With transition-state theory on rev-vdW-DF2//r²SCAN+rVV10, we obtain for the reaction [C6H5N]H* + Hf(NMe2)4 → [C6H5N]Hf(NMe2)3* + HNMe2 (Hf(NMe2)4 = tetrakis(dimethylamido)hafnium) at a full inhibitor layer of aniline (bound by aniline → C6H6N* + ½ H2; 2.7 per nm²) on pristine W(110) (supercell area 1.48 nm², p_gas = 10 Pa) (remark: not checked against measurements; with estimated vibrations) an Arrhenius activation energy referenced to the adsorbed state at 250 °C of 0.93 eV, a log10 of the surface reaction rate constant relative to the adsorbed state, k in s⁻¹, T = 250 °C of -0.4, a log kb (base 10, backward reaction, s⁻¹) at 250 °C of 4.0 and a base-10 logarithm of the reactive sticking coefficient, 250 °C of -12.7.
Calculations on the reaction Co(C5H5)* + H2 → CoH(C5H5)* + H* (with that H on an atom that held the fragment) on amorphous Si3N4 with 4.3 NH2 and 4.3 NH per nm², carrying the product of N-H* + CoCp2 → N-Co(C5H5)* + CpH (supercell area 1.16 nm², p_gas = 10 Pa) with transition-state theory on r²SCAN+rVV10 (remark: not checked against measurements; a bond of the adsorbed molecule is much longer than in the gas; includes a rearrangement of the surface; its edge-sharing tetrahedra may be unusually reactive; one patch of a glass that a learned potential made; the precursor's own reaction is doubtful; the reference surface relaxed to a lower form; the slab has a lower form) yield an Arrhenius activation energy referenced to the adsorbed state at 250 °C of 0.72 eV, a log10 of the attempt frequency for reaction from the adsorbed state in s⁻¹ at 250 °C of 13.3, a log10 of the surface reaction rate constant relative to the adsorbed state, k in s⁻¹, T = 250 °C of 6.4 and a log10(forward TOF / s⁻¹) at 250 °C, without the back reaction of -1.4.
Calculations on the reaction MoO2Cl2 → MoO2Cl* + Cl* at a full inhibitor layer of (dimethylamino)trimethylsilane (bound by SiMe3(NMe2) + H* → SiC3H9* + C2H7N; 3.1 per nm²) on hydroxylated (-111) surface of monoclinic HfO2 with terminal and bridging OH coverages of 2.3 and 2.3 nm⁻², respectively (supercell area 1.31 nm², p_gas = 10 Pa) with transition-state theory on HSE06-D3(BJ)//r²SCAN+rVV10 (remark: not checked against measurements; from a constrained structure, not a true saddle; the top may be a constrained point on the way into the layer; the top of the way in, as none of the reaction's own was located; with estimated vibrations) yield an Arrhenius activation energy referenced to the adsorbed state at 400 °C of 0.70 eV, a log10 of the surface reaction rate constant relative to the adsorbed state, k in s⁻¹, T = 400 °C of 5.9 and a log10(forward TOF / s⁻¹) at 400 °C, without the back reaction of -3.6.
With transition-state theory on optB88-vdW//r²SCAN+rVV10, we obtain for the reaction MoCl5 → MoCl4* + Cl* at a full inhibitor layer of aniline (bound by aniline → C6H6N* + ½ H2; 4.0 per nm²) on Ru(0001) surface covered by a quarter monolayer of oxygen on hcp sites in a (2×2) pattern (supercell area 1.76 nm², p_gas = 10 Pa) (remark: not checked against measurements; each molecule is taken to wait as the bound ion; from a constrained structure, not a true saddle; the adsorbed precursor is ionized, so this holds only at about one per cell; the top may be a constrained point on the way into the layer; with estimated vibrations) an Arrhenius activation energy referenced to the adsorbed state at 400 °C of 0.81 eV, a log10 of the surface reaction rate constant relative to the adsorbed state, k in s⁻¹, T = 400 °C of 6.0 and a log10(forward TOF / s⁻¹) at 400 °C, without the back reaction of 3.6.
With transition-state theory on r²SCAN+rVV10, we obtain for the reaction [C4H9S]* + GaCl3 → Cl* + [C4H9S]GaCl2 at a full inhibitor layer of butanethiol (bound by BuSH → C4H9S* + ½ H2; 5.6 per nm²) on clean (100) surface of TiN (supercell area 1.78 nm², p_gas = 10 Pa) (remark: not checked against measurements; from a constrained structure, not a true saddle; the reference layer relaxed to a lower form; the top may be a constrained point on the way into the layer; with estimated vibrations) an Arrhenius activation energy referenced to the adsorbed state at 250 °C of 1.47 eV, a log10 of the attempt frequency for reaction from the adsorbed state in s⁻¹ at 250 °C of 12.1, a log10 of the surface reaction rate constant relative to the adsorbed state, k in s⁻¹, T = 250 °C of -2.1 and a base-10 logarithm of the reactive sticking coefficient, 250 °C of -15.4.
Calculations on the reaction CCTBA → Co2(CO)5(C6H10)* + CO (CCTBA = dicobalt hexacarbonyl tert-butylacetylene) at a full inhibitor layer of (dimethylamino)trimethylsilane (bound by SiMe3(NMe2) + H* → SiC3H9* + C2H7N; 0.7 per nm²) on methylated a-SiO2 representing SiOCH, with surface densities of 2.8 nm⁻² for Si-CH3 and 1.4 nm⁻² for OH (supercell area 1.45 nm², p_gas = 10 Pa) with transition-state theory on ωB97M-V//r²SCAN+rVV10 (remark: not checked against measurements; its electronic state is in doubt; one patch of a glass that a learned potential made; the slab may have a lower form; with estimated vibrations) yield an Arrhenius activation energy referenced to the adsorbed state at 250 °C of 2.11 eV, a log10 of the surface reaction rate constant relative to the adsorbed state, k in s⁻¹, T = 250 °C of -8.9, a log kb (base 10, backward reaction, s⁻¹) at 250 °C of 2.1 and a base-10 logarithm of the reactive sticking coefficient, 250 °C of -20.3.
Calculations on the reaction HfCp(NMe2)3 → Hf(C5H5)(NMe2)2* + NMe2* (HfCp(NMe2)3 = (cyclopentadienyl)tris(dimethylamido)hafnium) at a full inhibitor layer of butyltrihydroxysilane (bound by Si(nBu)(OH)3 → SiC4H11O3* + ½ H2; 5.4 per nm²) on pristine Cu(111) (supercell area 1.48 nm², p_gas = 10 Pa) with transition-state theory on r²SCAN+rVV10 (remark: not checked against measurements; a surface atom is drawn up, over an unknown barrier; from a constrained structure, not a true saddle; its electronic state is in doubt; the reference layer relaxed to a lower form; with estimated vibrations) yield an Arrhenius activation energy referenced to the adsorbed state at 250 °C of 3.68 eV, a log10 of the attempt frequency for reaction from the adsorbed state in s⁻¹ at 250 °C of 9.8, a log10 of the surface reaction rate constant relative to the adsorbed state, k in s⁻¹, T = 250 °C of -25.7 and a base-10 logarithm of the reactive sticking coefficient, 250 °C of -40.3.
Calculations on the reaction O-H* + MoO2Cl2 → O-MoO2Cl* + HCl at a full inhibitor layer of 3-hexyne (bound by hexyne + H* → C6H11*; 2.8 per nm²), less one molecule per cell, on wz-CoO(0001) with 5.7 bridging OH nm⁻², as a model of the native oxide on cobalt (supercell area 1.40 nm², p_gas = 10 Pa) with transition-state theory on r²SCAN+rVV10 (remark: not checked against measurements; with estimated vibrations) yield an Arrhenius activation energy referenced to the adsorbed state at 400 °C of 0.74 eV, a log10 of the attempt frequency for reaction from the adsorbed state in s⁻¹ at 400 °C of 12.4, a log10 of the surface reaction rate constant relative to the adsorbed state, k in s⁻¹, T = 400 °C of 6.9 and a base-10 logarithm of the reactive sticking coefficient, 400 °C of 0.0.
With transition-state theory on rev-vdW-DF2//r²SCAN+rVV10, we obtain for the reaction [C7H5O2]* + MoO2Cl2 → Cl* + [C7H5O2]MoO2Cl* at a full inhibitor layer of benzoic acid (bound by PhCOOH → C7H5O2* + ½ H2; 2.0 per nm²) on pristine Mo(110) (supercell area 1.54 nm², p_gas = 10 Pa) (remark: not checked against measurements; a lower path may exist; from a constrained structure, not a true saddle; the top may be a constrained point on the way into the layer; with estimated vibrations) an Arrhenius activation energy referenced to the adsorbed state at 400 °C of 1.52 eV, a log10 of the surface reaction rate constant relative to the adsorbed state, k in s⁻¹, T = 400 °C of 1.8, a log kb (base 10, backward reaction, s⁻¹) at 400 °C of 9.7 and a log10(forward TOF / s⁻¹) at 400 °C, without the back reaction of 1.4.
With transition-state theory on r²SCAN+rVV10, we obtain for the reaction [C2H5O]* + MoO2Cl2 → Cl* + [C2H5O]MoO2Cl at a full inhibitor layer of ethanol (bound by EtOH + OH* → C2H5O* + H2O; 3.4 per nm²) on amorphous MoO3 with 4.1 × 10¹⁴ OH/cm² (model of Mo native oxide) (supercell area 1.46 nm², p_gas = 10 Pa) (remark: not checked against measurements; a structure isn't fully relaxed; from a constrained structure, not a true saddle; one patch of a glass that a learned potential made; with estimated vibrations) an Arrhenius activation energy referenced to the adsorbed state at 400 °C of 0.48 eV, a log10 of the attempt frequency for reaction from the adsorbed state in s⁻¹ at 400 °C of 13.2, a log10 of the surface reaction rate constant relative to the adsorbed state, k in s⁻¹, T = 400 °C of 9.6, a log kb (base 10, backward reaction, s⁻¹) at 400 °C of 10.0 and a base-10 logarithm of the reactive sticking coefficient, 400 °C of -2.4.
Calculations on the reaction MoH2(PhEt)* + H2 → MoH3(PhEt·H)* on Si(100)-(2×1), with one H on each dimer atom, carrying the product of Mo(PhEt)2 → Mo(PhEt)* + PhEt (with further changes of bonds) (supercell area 1.18 nm², p_gas = 10 Pa) with transition-state theory on optB88-vdW//r²SCAN+rVV10 (remark: not checked against measurements; a lower path may exist; the precursor's own reaction is doubtful) yield an Arrhenius activation energy referenced to the adsorbed state at 250 °C of 1.61 eV, a log10 of the surface reaction rate constant relative to the adsorbed state, k in s⁻¹, T = 250 °C of -5.0, a log kb (base 10, backward reaction, s⁻¹) at 250 °C of 3.3 and a log10(forward TOF / s⁻¹) at 250 °C, without the back reaction of -13.0.
With transition-state theory on HSE06-D3(BJ)//r²SCAN+rVV10, we obtain for the reaction Mo(PhEt)2 → Mo(PhEt)* + PhEt (Mo(PhEt)2 = bis(ethylbenzene)molybdenum) on W native oxide, modeled as a-WO3 with 4.1 OH/nm² (supercell area 1.46 nm², p_gas = 10 Pa) (remark: r2SCAN+rVV10 missed its lab check on sticking probabilities; a lower path may exist; an electron probably moves on adsorption; an upper limit; from a constrained structure, not a true saddle; its electronic state is in doubt; one patch of a glass that a learned potential made; the adsorbed molecule is an ion; with estimated vibrations) an Arrhenius activation energy referenced to the adsorbed state at 250 °C of 0.92 eV and a log10 of the surface reaction rate constant relative to the adsorbed state, k in s⁻¹, T = 250 °C of 2.2.
With transition-state theory on optB88-vdW//r²SCAN+rVV10, we obtain for the reaction Ru(dmbd)(CO)3 → Ru(dmbd)(CO)2* + CO* (Ru(dmbd)(CO)3 = tricarbonyl(2,3-dimethylbutadiene)ruthenium) on pristine NiSi(010) in the Pnma setting, where b is the smallest lattice parameter (supercell area 1.13 nm², p_gas = 10 Pa) (remark: r2SCAN+rVV10 missed its lab check on sticking probabilities; a lower, reacted state exists; includes a rearrangement of the surface; the slab has a lower form) an Arrhenius activation energy referenced to the adsorbed state at 250 °C of 0.47 eV, a log10 of the surface reaction rate constant relative to the adsorbed state, k in s⁻¹, T = 250 °C of 10.8 and a log10(forward TOF / s⁻¹) at 250 °C, without the back reaction of 4.1.
With transition-state theory on r²SCAN+rVV10, we obtain for the reaction Ru(tmm)(CO)3 → C7H5O3Ru* + H* (by C-H scission; Ru(tmm)(CO)3 = tricarbonyl(trimethylenemethane)ruthenium) on Co(0001) surface with a full monolayer of hydrogen adsorbed at fcc sites (supercell area 0.84 nm², p_gas = 10 Pa) (remark: this method missed its lab check on sticking probabilities; another reaction may be faster; with estimated vibrations) an Arrhenius activation energy referenced to the adsorbed state at 250 °C of 2.16 eV, a log10 of the attempt frequency for reaction from the adsorbed state in s⁻¹ at 250 °C of 11.1, a log10 of the surface reaction rate constant relative to the adsorbed state, k in s⁻¹, T = 250 °C of -9.7, a log kb (base 10, backward reaction, s⁻¹) at 250 °C of 8.7 and a base-10 logarithm of the reactive sticking coefficient, 250 °C of -22.6.
Calculations on the reaction Ge-H* + Ru(tmm)(CO)3 → Ge-Ru(CO)3(tmm·H)* (Ru(tmm)(CO)3 = tricarbonyl(trimethylenemethane)ruthenium) on Ge(100) (2×1) reconstructed surface with every dimer atom capped by one H (supercell area 1.28 nm², p_gas = 10 Pa) with transition-state theory on rev-vdW-DF2//r²SCAN+rVV10 (remark: this method missed its lab check on sticking probabilities) yield an Arrhenius activation energy referenced to the adsorbed state at 250 °C of 1.23 eV, a log10 of the surface reaction rate constant relative to the adsorbed state, k in s⁻¹, T = 250 °C of 1.9, a log kb (base 10, backward reaction, s⁻¹) at 250 °C of -3.2 and a base-10 logarithm of the reactive sticking coefficient, 250 °C of -12.7.
With transition-state theory on optB88-vdW//r²SCAN+rVV10, we obtain for the reaction MoO2Cl2 → MoO2Cl* + Cl* at a full inhibitor layer of bis(dimethylamino)dimethylsilane (bound by SiMe2(NMe2)2 → SiC4H12N* + C2H6N*; 1.3 per nm²), less one molecule per cell, on bare cubic TaN(100), distorted (1.54 nm² cell, gas at 10 Pa) (remark: not checked against measurements; its electronic state is in doubt; the ideal slab's distortion is peculiar to this cell; with estimated vibrations) an Arrhenius activation energy referenced to the adsorbed state at 400 °C of 0.72 eV, a log10 of the surface reaction rate constant relative to the adsorbed state, k in s⁻¹, T = 400 °C of 7.8 and a base-10 logarithm of the reactive sticking coefficient, 400 °C of 0.0.
With transition-state theory on optB88-vdW//r²SCAN+rVV10, we obtain for the reaction SiMe3(NMe2) → C5H14NSi* + H* (by C-H scission; SiMe3(NMe2) = (dimethylamino)trimethylsilane) on pristine Ta(110) (supercell area 1.23 nm², p_gas = 10 Pa) (remark: r2SCAN+rVV10 missed its lab check on sticking probabilities) an Arrhenius activation energy referenced to the adsorbed state at 250 °C of 0.41 eV, a log10 of the surface reaction rate constant relative to the adsorbed state, k in s⁻¹, T = 250 °C of 7.5, a log kb (base 10, backward reaction, s⁻¹) at 250 °C of -4.5 and a base-10 logarithm of the reactive sticking coefficient, 250 °C of -1.5.
With transition-state theory on rev-vdW-DF2//r²SCAN+rVV10, we obtain for the reaction O-H* + HfCl4 → O-HfCl3* + HCl at a full inhibitor layer of (dimethylamino)trimethylsilane (bound by SiMe3(NMe2) + H* → SiC3H9* + C2H7N; 2.3 per nm²), less one molecule per cell, on hydroxylated rutile SnO2(110), with 4.7 terminal OH and 4.7 bridging OH per nm² (1.29 nm² cell, gas at 10 Pa) (remark: not checked against measurements; an unconfirmed saddle; sensitive to the slab's thickness; with estimated vibrations) an Arrhenius activation energy referenced to the adsorbed state at 250 °C of 0.76 eV, a log10 of the surface reaction rate constant relative to the adsorbed state, k in s⁻¹, T = 250 °C of 5.8, a log kb (base 10, backward reaction, s⁻¹) at 250 °C of 10.6 and a base-10 logarithm of the reactive sticking coefficient, 250 °C of 0.0.